DFT results

We ran r2SCAN on an O atom (bonded to 2 In and 1 Ga; 2.74 Å from the defect) at an O vacancy holding one H (charge +1; as H on metal; the missing O was bonded to 2 In and 1 Ga; nearest metals Ga at 1.7 Å, In at 2.1 Å, In at 2.8 Å, Ga at 3.1 Å and Ga at 3.2 Å) in amorphous indium gallium oxide with an atomic In:Ga ratio of 1:1 (remark: not checked against measurements; a learned potential made the glass; without the cell's charged background, about 0.2 eV higher per unit of positive charge; with the core hole its sign may differ) and found that its initial-state O 1s binding-energy shift (relative to its element's mean in the defect-free film) is -0.15 eV and its initial-state O 1s binding-energy shift (relative to the same atom without the defect) is 0.15 eV.
When the aqueous cleavage of the Si-O bond of Si(OH)-O at a corner of the cage Si4O6, whose other corners bear H (a cluster model of SiO2) by HF with H3O⁺ (3 additional explicit water molecules, 1 M preassociated etchant, associative pathway) is calculated with LC-ωPBE-D3(BJ)/SMD//B3LYP-D4 (remark: this method missed its lab check), the Gibbs energy barrier at 25 °C (largest rise from the reactants or any minimum reached first) is 50.4 kJ/mol and the log10 of the Eyring rate per bond in s⁻¹ (25 °C, 1 mol/L of preassociated etchant) is 4.0.
We ran LDA on P21/c Hf0.5Zr0.5O2 with 3.12% of the cations replaced by Si (unstressed, disorder represented by a single Zr16Hf15SiO64 quasirandom cell) (remark: not checked against measurements) and found that its shortest edge of the pseudocubic cell is 5.055 Å, its middle edge of the pseudocubic cell is 5.132 Å and its longest edge of the pseudocubic cell is 5.242 Å.
When the gas-phase dissociative ionization e⁻ + GeHF3 → GeF3 + H⁺ + 2 e⁻ is calculated with CCSD(T)//ωB97X-D3(BJ) (remark: not checked against measurements), the thermochemical threshold energy at 0 K is 17.33 eV.